Computed values

We ran optB88-vdW//rev-vdW-DF2 on CH<sub>3</sub>CHNCH<sub>3</sub>* → CH<sub>3</sub>CNCH<sub>3</sub>* + H* on Ru(10-11) (remark: the same calculation in rev-vdW-DF2 missed its lab check) and found that its reaction barrier measured from the adsorbed reactant is 0.06 eV and its apparent activation barrier, referenced to the gas-phase reactant is -2.09 eV. We ran RPBE//rev-vdW-DF2 on the reaction Mo(C6H6)2* → Mo(C6H6)* + C6H6* on Mo(110) precovered with 1.1 C6H6 per nm² (1.75 nm² cell) (remark: the barrier may be too high, as the path starts above the reactants' lowest state; a lower path, on which other bonds change too, may exist; the path may rise further; only an estimate, as no saddle converged; the reactant is unbound in this method, so this means little) and found that its reaction barrier measured from the adsorbed reactant is 1.63 eV. When the reaction CO* → C* + O* on Rh(211) is calculated with rev-vdW-DF2 (remark: this method missed its lab check), the reaction barrier measured from the adsorbed reactant is 1.70 eV and the apparent activation barrier, referenced to the gas-phase reactant is -0.47 eV.